{"compound": "FePt₅", "space_group": "P4/mmm", "system": "parallel (FM) spin order", "method": "r2SCAN meta-GGA", "net magnetic moment [μB per atom]": 0.65}
{"compound": "NbTiCSi", "space_group": "R3m", "method": "DFT (PBEsol)", "formation energy [eV per atom]": -0.66}
{"compound": "CsMg₄SbAs₂", "space_group": "P4/mmm", "system": "+2% biaxial strain parallel to (100)", "method": "DFT (PBEsol)", "hole mass (harmonic mean over directions) [m_e]": 0.339, "energy relative to the unstrained cell [meV/atom]": 3.631, "mean in-plane stress, positive in tension [GPa]": 1.130}
{"compound": "ordered Ru₂Si₀.₅Ge₀.₅", "space_group": "Pmn2₁", "method": "PET-OMat-S (machine-learned potential)", "formation energy [eV per atom]": -0.22}
{"compound": "zinc metatitanate", "space_group": "Pnma", "system": "lattice parameters set to CdTiO₃ values", "method": "GW (G0W0 from HSE06)", "median energy of the optical transitions [eV]": 7.133}
{"compound": "C₁₆F₈I₂", "space_group": "P2₁/c", "method": "PBEsol+D3", "hole mass (harmonic mean over directions) [m_e]": 5.849}
{"compound": "Pb₃GeSe₄", "space_group": "R-3m", "method": "HSE06 hybrid DFT", "calculated smallest direct gap [eV]": 0.613}
{"compound": "Ru₂CuAl₆", "space_group": "Immm", "system": "lattice parameters set to Ag₂CuAl₆ values", "method": "MS0", "density of states within about 0.2 eV of the Fermi level [states/eV per atom]": 0.486}
{"compound": "Cr₅Au₃", "space_group": "P4/mmm", "method": "DFT (PBEsol)", "remark": "doubtful", "density [g/cm³]": 12.38, "mean distance to the nearest neighbour [Å]": 2.560, "lattice constant a [Å]": 3.033, "lattice constant c [Å]": 12.41, "mean distance from the Cr site to its first shell of neighbours [Å]": 2.782}
{"compound": "Sr2NCl", "space_group": "Fd-3m", "method": "vdW-DF-cx", "mean electron effective mass [electron masses]": 0.47}
{"compound": "Co7Cu", "space_group": "Fm-3m", "method": "BEEF-vdW", "formation energy [eV per atom]": 0.08}
{"compound": "HfPd4Sn3", "space_group": "R-3m", "method": "DFT (PBEsol)", "density of states within about 0.2 eV of the Fermi level [states/eV per atom]": 0.436}